freestanding (100)-oriented monoclinic ZrO$_2$ (P21/c) thin film with a thickness of 6 cation layers, with 2 H2O taken up on each face per 28 Å² cell | r2SCAN+rVV10 (remark: not checked against measurements) | interlayer spacing between cation layers 1 and 2 (numbered from the surface, averaged over both faces) 2.269 Å | interlayer spacing between cation layers 2 and 3 (numbered from the surface, averaged over both faces) 2.801 Å | interlayer spacing between cation layers 3 and 4 (numbered from the surface, averaged over both faces) 2.262 Å
t-HfO$_2$ (100) slab in vacuum (P42/nmc, 8 cation layers), indexed on a 3.6 × 3.6 × 5.2 Å cell, at +1.5% biaxial strain, bare | r2SCAN+rVV10 (remark: not checked against measurements; the film left that phase as it relaxed, and what it became depends on the search) | interlayer spacing between cation layers 1 and 2 (numbered from the surface, averaged over both faces) 1.111 Å | interlayer spacing between cation layers 2 and 3 (numbered from the surface, averaged over both faces) 2.484 Å | interlayer spacing between cation layers 3 and 4 (numbered from the surface, averaged over both faces) 1.250 Å | interlayer spacing between cation layers 4 and 5 (numbered from the surface, averaged over both faces) 2.391 Å
a free-standing (001) film of 6 cation layers cut from non-polar orthorhombic (Pbcn) Hf0.5Zr0.5O2, indexed on a 5.0 × 5.7 × 5.2 Å cell, Hf and Zr in alternate planes, with 2 H2O taken up on each face per 28 Å² cell | r2SCAN+rVV10 (remark: not checked against measurements) | interlayer spacing between cation layers 1 and 2 (numbered from the surface, averaged over both faces) 2.609 Å | interlayer spacing between cation layers 2 and 3 (numbered from the surface, averaged over both faces) 2.602 Å | interlayer spacing between cation layers 3 and 4 (numbered from the surface, averaged over both faces) 2.606 Å